Calculated properties

compound & system & theory & remark & result \\
\hline
hydroxylated monoclinic HfO$_{2}$(-111) surface with terminal and bridging OH densities of 2.3 and 2.3 nm⁻², respectively & reaction O-H* + WCl5 → O-WCl4* + HCl (first ligand exchange), 1.31 nm² cell & r2SCAN+rVV10 & not checked against measurements; a surface atom is also pulled from its site & reaction energy (from the separated reactants to the separated products, at the best site found) -2.49 eV \\
the reaction HCOOH* → HCOO* + H* on Mo(321) precovered with 1.8 acac per nm² & 1.67 nm² cell, acac: acetylacetonate & r2SCAN+rVV10//rev-vdW-DF2 & not checked against measurements; the layer has a lower arrangement that the search missed & reaction energy (each species adsorbed separately) -1.80 eV \\
surface step AlH$_{3}$(N(CH$_{3}$)$_{3}$)* → AlH$_{3}$* + N(CH$_{3}$)$_{3}$* on the Al/Ru-terminated RuAl(110) surface & - & RPBE//rev-vdW-DF2 & this method puts whole depositions too far uphill & reaction energy (each species adsorbed separately) 0.31 eV \\
GaN(0001), 3/4 OH- and 1/4 H$_{2}$O-terminated at the surface Ga atoms & reaction O-H* + TiCl4 → O-TiCl3* + HCl (first ligand exchange), 1.05 nm² cell & ωB97M-V//r2SCAN+rVV10 & not checked against measurements; the polar slab has an unscreened field & reaction energy (from the separated reactants to the separated products, at the best site found) -1.33 eV \\
*CH$_{3}$C(CH$_{3}$)NH → *CH$_{3}$C(CH$_{3}$)N + *H on Ni$_{2}$Al$_{3}$(10-11) (Al-terminated) & - & r2SCAN+rVV10//rev-vdW-DF2 & not checked against measurements & reaction energy (each species adsorbed separately) -0.18 eV \\
InF$_{3}$(01-12) slab & ligand transfer F* + SiCl4 → Cl* + SiFCl3, which hands Cl to a top In atom (originally bonded to 6 F; already with 2 Cl in place of as many F), 1.17 nm² cell & rev-vdW-DF2//r2SCAN+rVV10 & not checked against measurements; a state may be metastable & reaction energy (from the separated reactants to the separated products, in the surface's lowest form found) -0.43 eV \\
the reaction AlH(CH3)2* → Al(CH3)2* + H* on Al/Ni-terminated NiAl(110) precovered with 2.4 dmap per nm² & 1.64 nm² cell, dmap: 1-dimethylamino-2-propoxide & rev-vdW-DF2 & this method puts whole depositions too far uphill; the layer rearranges into a higher form than its reference, and a lower one may exist; an adsorbed state may be short-lived; the layer rearranges into a lower form than its reference; the layer has a lower arrangement that the search missed & reaction energy (each species adsorbed separately) -0.07 eV \\
(110) face of rutile TiO$_{2}$ without adsorbates & etch step *OH + *OH → *O + H2O(g) (H2O forming from OH and a neighbouring OH; once the site has reacted with 2 HCl), 1.15 nm² cell & ωB97M-V//r2SCAN+rVV10 & not checked against measurements; other bonds change too; sensitive to the slab's thickness; the initial surface may have a lower form & reaction energy (to the separated products, at the best site found) 1.60 eV \\